{"formula": "4H-carborundum", "sg": "P6₃mc", "case": "Ru_Si, at the h site of Si, total magnetic moment 0 μ_B for q = 0 and 1 μ_B for q = -1", "xc": "DFT-HSE06", "remark": "such values missed their lab check", "luminescence band width at 0 K for capture of a hole by the defect with charge -1 [eV]": 0.37}